{"compound": "a-InGaZnO4 (cooling rate 270 K/ps)", "system": "mean spectrum of 8 random O atoms, defect-free, quenched sample 5, 1 eV broadening, energy scale calibrated to ZnO's measured peak", "method": "r²SCAN with a full core hole", "remark": "not checked against measurements; a learned potential made the glass", "oxygen K-edge photoabsorption cross section at peak 1 of 2 [Mb]": 1.00, "O K-edge absorption cross section at the 2nd of 2 peaks [Mb]": 0.67}